DFT results

[DFT (r2SCAN)] BaCdCu2Zn [I-4m2]: volume = 21.7 Å³/atom